V₂HfMoO₈ (Cmm2, #35) by v2-sregTM -> density of states N(E) averaged over approximately E_F ± 0.4 eV 0.388 states/eV per atom, spin polarisation of the electronic states near the Fermi level 45.61 %, largest local magnetic moment (spin contribution) 1.244 μB
delafossite PtCoO₂, Pt-site vanadium, substitution level 1/7 by HSE06 -> density of states N(E) averaged over approximately E_F ± 0.4 eV 0.099 states/eV per atom, spin polarisation of the electronic states near the Fermi level 25.36 %, total spin magnetic moment of the cell 2.184 μB, largest local magnetic moment (spin contribution) 1.821 μB
Y₃NiGa₃Sn₂ (P31m, #157), neutral Ga on the Sn site (Ga_Sn), calculated in a cell of 27 atoms by optPBE-vdW -> density of states N(E) averaged over approximately E_F ± 0.4 eV 0.468 states/eV per atom
WCoGe (Pnma, #62) by r²SCAN -> density of states N(E) averaged over approximately E_F ± 0.4 eV 0.644 states/eV per atom
Sc₄Ru₃In (P4/mmm, #123) by r2SCAN+rVV10 -> density of states N(E) averaged over approximately E_F ± 0.4 eV 0.494 states/eV per atom
ZrNiAuAl (P6̄m2, #187) by LDA -> density of states N(E) averaged over approximately E_F ± 0.4 eV 0.487 states/eV per atom
γ′-Co₄N, Co-site Ir (Ir_Co) (12-fold site), substitution level 1/32 by r²SCAN -> density of states N(E) averaged over approximately E_F ± 0.4 eV 0.848 states/eV per atom, spin polarisation of the electronic states near the Fermi level -78.06 %, total spin magnetic moment of the cell 53.72 μB, largest local magnetic moment (spin contribution) 2.112 μB
LaCu2GeSi (I4mm), neutral Cu-on-La antisite, 25-atom cell by vdW-DF3-opt2 -> density of states N(E) averaged over approximately E_F ± 0.4 eV 0.331 states/eV per atom
TiNi₁₂Sb₃ (P4/mmm, #123) by OFR2 -> density of states N(E) averaged over approximately E_F ± 0.4 eV 0.688 states/eV per atom
Mg₈Bi (I4/mmm, #139), neutral Bi monovacancy (V_Bi), calculated in a cell of 72 atoms by PBEsol -> density of states N(E) averaged over approximately E_F ± 0.4 eV 0.414 states/eV per atom
Cr₁₆CoNi (C2/m, #12) by r²SCAN (remark: doubtful) -> density of states N(E) averaged over approximately E_F ± 0.4 eV 0.847 states/eV per atom, spin polarisation of the electronic states near the Fermi level 2.43 %, largest local magnetic moment (spin contribution) 1.703 μB, mixing energy relative to Cr₈Co and Cr₈Ni in the I4/mmm structure -3.982 meV per atom
Ir4Ni (R-3m) by r²SCAN -> density of states N(E) averaged over approximately E_F ± 0.4 eV 1.081 states/eV per atom
A15 Nb3Ge (Pm-3n) by LDA -> density of states N(E) averaged over approximately E_F ± 0.4 eV 1.125 states/eV per atom
PtNiAl₃ (P3m1, #156), Pt-site Fe (Fe_Pt), substitution level 1/6 by r²SCAN -> density of states N(E) averaged over approximately E_F ± 0.4 eV 0.296 states/eV per atom
MgWPt2 (P4/mmm), neutral Pt vacancy, 32-atom cell by r2SCAN+D3(BJ)+SOC -> density of states N(E) averaged over approximately E_F ± 0.4 eV 0.451 states/eV per atom
Ti₂PdN (R3̄m, #166), neutral Ti on the Pd site (Ti_Pd), calculated in a cell of 28 atoms by HSE06 (remark: doubtful: the average over energy may be far from the value at the Fermi level itself, and can even change the other way) -> density of states N(E) averaged over approximately E_F ± 0.4 eV 0.466 states/eV per atom